Calculated properties

According to DD-r²SCAN, Be at the Ga position neighboring the N vacancy (BeGa–VN) in GaN (net spin 0 μB at charge +2 and 1 μB at charge +1) (remark: one charge is never the lowest (negative U); from an extrapolated curve; such barriers missed their lab check, and real ones can be far lower) has a classical capture barrier from the configuration-coordinate curves (electron capture at charge +2) of 0.45 eV.

At the HISS level, Ti at the Hf position (TiHf) in ordered Hf0.5Zr0.5O2 (Pc, monoclinic) (net spin 1 μB at charge +1 and 0 μB at charge 0) (remark: the same atoms are lower as another defect; the carrier changes its orbital on the way; the host also self-traps holes; from an extrapolated curve; such barriers missed their lab check, and real ones can be far lower) shows a classical capture barrier from the configuration-coordinate curves (hole capture at charge 0) of 0.03 eV.

According to DD-r²SCAN, Ir at the Al position (IrAl) in AlN (net spin 3 μB at charge -1 and 2 μB at charge -2) (remark: the carrier changes its orbital on the way; from an extrapolated curve; such barriers missed their lab check, and real ones can be far lower) has a classical capture barrier from the configuration-coordinate curves (electron capture at charge -1) of 0.10 eV.

At the DD-r²SCAN level, Al at the Hf position neighboring the O vacancy (AlHf–VO) in m-HfO2 (on the O site with 3 Hf neighbours at a mean 2.08 Å, net spin 1 μB at charge +2 and 0 μB at charge +1, in a metastable form at charge +1) (remark: the host also self-traps holes; from an extrapolated curve; such barriers missed their lab check, and real ones can be far lower) shows a classical capture barrier from the configuration-coordinate curves (hole capture at charge +1) of 0.04 eV and a Marcus capture barrier (hole capture at charge +1) of 0.04 eV.

According to DD-r²SCAN, Co at the Ti position (CoTi) in anatase TiO2 (I41/amd, tetragonal) (net spin 4 μB at charge -1 and 3 μB at charge -2) (remark: from an extrapolated curve; such barriers missed their lab check, and real ones can be far lower) has a classical capture barrier from the configuration-coordinate curves (electron capture at charge -1) of 0.12 eV.

According to HISS, P at the Si position neighboring the N vacancy (PSi–VN) in beta-Si3N4 (P63/m, hexagonal) (on the N site with 3 Si neighbours at a mean 1.74 Å, net spin 1 μB at charge -1 and 0 μB at charge -2) (remark: one charge is never the lowest (negative U); the carrier changes its orbital on the way; such barriers missed their lab check, and real ones can be far lower) has a classical capture barrier from the configuration-coordinate curves (electron capture at charge -1) of 0.05 eV and a Marcus capture barrier (electron capture at charge -1) of 0.02 eV.

According to DD-r²SCAN, Mg at the Si position neighboring a Si antisite on the C site (MgSi–SiC) in 4H-SiC (P63mc, hexagonal) (on the hexagonal site of Si and the quasi-cubic site of C, net spin 2 μB at charge +2 and 1 μB at charge +1, in a metastable form at charge +2) (remark: it has rearranged away from the named sites; one charge is never the lowest (negative U); from an extrapolated curve; such barriers missed their lab check, and real ones can be far lower) has a classical capture barrier from the configuration-coordinate curves (electron capture at charge +2) of 1.72 eV.

According to HSE06, the F interstitial (F_i) in bixbyite In2O3 (net spin 1 μB at charge 0 and 0 μB at charge -1) (remark: one vibration describes it poorly; the host also self-traps holes; from an extrapolated curve; such barriers missed their lab check, and real ones can be far lower) has a classical capture barrier from the configuration-coordinate curves (hole capture at charge -1) of 0.02 eV and a Marcus capture barrier (hole capture at charge -1) of 0.04 eV.

According to r²SCAN, C at the O position (CO) in baddeleyite (ZrO2) (on the O site with 3 Zr neighbours at a mean 2.09 Å, net spin 0 μB at charge +6 and 1 μB at charge +5) (remark: it has rearranged away from the named sites; one charge is never the lowest (negative U); an unsure charge correction; the host also self-traps holes; such barriers missed their lab check, and real ones can be far lower) has a classical capture barrier from the configuration-coordinate curves (hole capture at charge +5) of 0.01 eV.